DFT results

With r2SCAN ΔSCF on r2SCAN+rVV10 geometries, we obtain for a Cl atom (in AlCl3; bonded to Al; one of 6 alike) of reacted Al2Cl6 (split into 2 × AlCl3 (on O)) on low-cristobalite SiO2 (101) facet terminated by single silanols at 4.9/nm² (surface coverage 0.61 nm⁻²) (remark: its lab check passed, but had no case like this; other products may be lower) a Cl 2p3/2 core ionization energy (relative to the vacuum level of the surface with no adsorbate, calibrated using one experimental peak) of 204.78 eV.
With PBEsol on HSE06 geometries, we obtain for an In-site vacancy in monoclinic IGZO (InGaZnO4) (P2/m) (Ga and Zn ordered in rows, charge -2, spin 1/2, on the In site with 6 O at a mean 2.19 Å, about Cs symmetry, nucleus: Zn with 5 O at 1.96 to 2.21 Å, 2.02 Å from the atom with the most spin) an eQV_zz/h (⁶⁷Zn) of -11.0 MHz and a Voronoi atomic spin population ρ of 0.035 electrons.
Calculations on the band of the rock of SiH3 bonded to Si (2 modes per cell) at the reacting site after the step Si2H6(g) → Si2H5* + H* (at the two atoms of one dimer (bare Si and bare Si)) on otherwise H-passivated Si(001)-(2×1) surface (2.4 nm² supercell) with rev-vdW-DF2 (remark: not checked against measurements; the product may have lower forms) yield an IR intensity per cell from the dynamic dipole normal to the surface of 9.8 km/mol.
With HSE06, we obtain for Al on the Hf site in monoclinic hafnium oxide (in the q = +1 charge state) (remark: rough, as a distortion around the defect is nearly unstable) a spring constant for stretching between aluminum and the closest oxygen atom of 10.4 eV/Å², an Al–O stretching force constant for the 2nd nearest O atom of 6.5 eV/Å², an Al–O bond-stretching force constant k (3rd closest O atom) of 6.8 eV/Å², a spring constant along the line from aluminum to the 4th closest oxygen atom of 3.1 eV/Å², a spring constant along the line from aluminum to the 5th closest oxygen atom of 0.0 eV/Å² and a spring constant along the line from aluminum to the 6th closest oxygen atom of -3.6 eV/Å².